D0a TiCu₃ | r2SCAN meta-GGA | C_abs/V of a small sphere in water (400–700 nm) 15 μm²/μm³ | C_abs/V of a small sphere in water (700–1350 nm) 5.3 μm²/μm³
Ca₄CuZn [P4/mmm] | r2SCAN meta-GGA | C_abs/V of a small sphere in water (400–700 nm) 54 μm²/μm³ | C_abs/V of a small sphere in water (700–1350 nm) 6.4 μm²/μm³
BaIr₂GaGe [I4mm] | r2SCAN meta-GGA | C_abs/V of a small sphere in water (400–700 nm) 16 μm²/μm³ | C_abs/V of a small sphere in water (700–1350 nm) 6.2 μm²/μm³
Ti₄InC₃ [P6₃/mmc] | r2SCAN meta-GGA | C_abs/V of a small sphere in water (400–700 nm) 12 μm²/μm³ | C_abs/V of a small sphere in water (700–1350 nm) 4.5 μm²/μm³
LaYRh₄Ge₄ [P4/mmm] | r2SCAN meta-GGA | C_abs/V of a small sphere in water (400–700 nm) 18 μm²/μm³ | C_abs/V of a small sphere in water (700–1350 nm) 6.2 μm²/μm³
Cu₆Zn₆Sn [Immm] | r2SCAN meta-GGA | C_abs/V of a small sphere in water (400–700 nm) 10 μm²/μm³ | C_abs/V of a small sphere in water (700–1350 nm) 1.8 μm²/μm³
Ta₂V₃Ge [P6₃/mmc] | r2SCAN meta-GGA | C_abs/V of a small sphere in water (400–700 nm) 12 μm²/μm³ | C_abs/V of a small sphere in water (700–1350 nm) 3.9 μm²/μm³
CaSbAs [Cmcm] | r²SCAN+rVV10 | C_abs/V of a small sphere in water (400–700 nm) 22 μm²/μm³ | C_abs/V of a small sphere in water (700–1350 nm) 3.1 μm²/μm³
MgSc₂Se₃ [Immm] | r2SCAN meta-GGA | C_abs/V of a small sphere in water (400–700 nm) 16 μm²/μm³ | C_abs/V of a small sphere in water (700–1350 nm) 21 μm²/μm³
KHf4CN4 [R-3m] | r2SCAN meta-GGA | C_abs/V of a small sphere in water (400–700 nm) 12 μm²/μm³ | C_abs/V of a small sphere in water (700–1350 nm) 13 μm²/μm³
Ta2CAs [P63/mmc] | r2SCAN meta-GGA | C_abs/V of a small sphere in water (400–700 nm) 14 μm²/μm³ | C_abs/V of a small sphere in water (700–1350 nm) 4.8 μm²/μm³
TiIr₂ [Cmmm] | r2SCAN meta-GGA | C_abs/V of a small sphere in water (400–700 nm) 6.7 μm²/μm³ | C_abs/V of a small sphere in water (700–1350 nm) 4.0 μm²/μm³
Ca2Ag3Al4Sn [P-4m2] | r2SCAN meta-GGA | C_abs/V of a small sphere in water (400–700 nm) 15 μm²/μm³ | C_abs/V of a small sphere in water (700–1350 nm) 7.9 μm²/μm³
ZrAl₂Ge [I4/mmm] | r2SCAN meta-GGA | C_abs/V of a small sphere in water (400–700 nm) 8.0 μm²/μm³ | C_abs/V of a small sphere in water (700–1350 nm) 3.4 μm²/μm³
LaPdSn₃ [Cmmm] | r2SCAN meta-GGA | C_abs/V of a small sphere in water (400–700 nm) 15 μm²/μm³ | C_abs/V of a small sphere in water (700–1350 nm) 4.5 μm²/μm³
Ti₃NiAl₃Si₂ [P6̄2m] | r2SCAN meta-GGA | C_abs/V of a small sphere in water (400–700 nm) 12 μm²/μm³ | C_abs/V of a small sphere in water (700–1350 nm) 4.8 μm²/μm³
Hf₄AuZnN₂ [P6̄m2] | r2SCAN meta-GGA | C_abs/V of a small sphere in water (400–700 nm) 18 μm²/μm³ | C_abs/V of a small sphere in water (700–1350 nm) 5.1 μm²/μm³
TaCrMn₄ [F4̄3m] | r2SCAN meta-GGA | C_abs/V of a small sphere in water (400–700 nm) 11 μm²/μm³ | C_abs/V of a small sphere in water (700–1350 nm) 3.4 μm²/μm³
ZrNb2Sb [Cmcm] | r2SCAN meta-GGA | C_abs/V of a small sphere in water (400–700 nm) 13 μm²/μm³ | C_abs/V of a small sphere in water (700–1350 nm) 4.8 μm²/μm³
Rh₂HfIn [I4/mmm] | r2SCAN meta-GGA | C_abs/V of a small sphere in water (400–700 nm) 14 μm²/μm³ | C_abs/V of a small sphere in water (700–1350 nm) 4.2 μm²/μm³
Ca₃RhGe₃ [Cmcm] | r2SCAN meta-GGA | C_abs/V of a small sphere in water (400–700 nm) 19 μm²/μm³ | C_abs/V of a small sphere in water (700–1350 nm) 5.0 μm²/μm³
LaSn₂ [Cmmm] | r2SCAN meta-GGA | C_abs/V of a small sphere in water (400–700 nm) 18 μm²/μm³ | C_abs/V of a small sphere in water (700–1350 nm) 5.5 μm²/μm³
Hf₄InAlC₂ [P3̄m1] | r2SCAN meta-GGA | C_abs/V of a small sphere in water (400–700 nm) 15 μm²/μm³ | C_abs/V of a small sphere in water (700–1350 nm) 5.9 μm²/μm³
CaZnAs₂ [P4/nmm] | r2SCAN meta-GGA | C_abs/V of a small sphere in water (400–700 nm) 13 μm²/μm³ | C_abs/V of a small sphere in water (700–1350 nm) 9.3 μm²/μm³